{"compound": "CeVI6", "space_group": "P-31m", "method": "r2SCAN+U+rVV10", "modulus of the Ce atomic spin moment with SO coupling [μ_B]": 0.29, "modulus of the V atomic spin moment with SO coupling [μ_B]": 2.58, "total spin magnetic moment with spin-orbit coupling [μB per formula unit]": 3.01}
{"compound": "AgReF6", "space_group": "R-3", "method": "r2SCAN", "modulus of the Re atomic spin moment with SO coupling [μ_B]": 0.89, "total spin magnetic moment with spin-orbit coupling [μB per formula unit]": 1.93}
{"compound": "Cs2ScPaTe4", "space_group": "P2/m", "method": "r2SCAN+rVV10", "modulus of the Sc atomic spin moment with SO coupling [μ_B]": 0.20, "modulus of the Pa atomic spin moment with SO coupling [μ_B]": 1.23}
{"compound": "Ti2AuIn", "space_group": "P4/mmm", "method": "r2SCAN", "modulus of the Ti atomic spin moment with SO coupling [μ_B]": 0.90, "total spin magnetic moment with spin-orbit coupling [μB per formula unit]": 2.22}
{"compound": "Cs3Pu(PO4)2", "space_group": "C2/m", "method": "r2SCAN+U", "modulus of the Pu atomic spin moment with SO coupling [μ_B]": 4.29, "total spin magnetic moment with spin-orbit coupling [μB per formula unit]": 4.85}
{"compound": "Ra2La4CuPtO10", "space_group": "Cmmm", "method": "r2SCAN", "modulus of the Cu atomic spin moment with SO coupling [μ_B]": 0.60, "total spin magnetic moment with spin-orbit coupling [μB per formula unit]": 1.00}
{"compound": "Rb2BaIrO5", "space_group": "Immm", "method": "r2SCAN", "modulus of the Ir atomic spin moment with SO coupling [μ_B]": 0.97}
{"compound": "NaAg2SnF8", "space_group": "P2/m", "method": "r2SCAN+rVV10", "modulus of the Ag atomic spin moment with SO coupling [μ_B]": 0.29}
{"compound": "TaNb2Se4S2", "space_group": "Cm", "method": "r2SCAN+rVV10", "modulus of the Ta atomic spin moment with SO coupling [μ_B]": 0.00}
{"compound": "calcium iridate", "space_group": "R-3", "method": "r2SCAN", "modulus of the Ir atomic spin moment with SO coupling [μ_B]": 0.40}
{"compound": "LaIrO4", "space_group": "P21/c", "method": "r2SCAN", "modulus of the Ir atomic spin moment with SO coupling [μ_B]": 0.67}
{"compound": "La2MnPt6B", "space_group": "R-3m", "method": "r2SCAN", "modulus of the Mn atomic spin moment with SO coupling [μ_B]": 3.91}